First-principles data

La2NiN2 in Fmmm, no. 69; PET-OMat-S (machine-learned potential); elastic constant C44 34.74 GPa; Poisson's ratio (Hill average) 0.295; longitudinal speed of sound in a polycrystal 4.998 km/s; transverse speed of sound in a polycrystal 2.694 km/s; elastic Debye temperature 347.6 K
AgAl5 in P-3m1, no. 164; EAM (force field); elastic constant C44 25.51 GPa; Poisson's ratio (Hill average) 0.357; longitudinal speed of sound in a polycrystal 5.542 km/s; transverse speed of sound in a polycrystal 2.616 km/s; elastic Debye temperature 343.4 K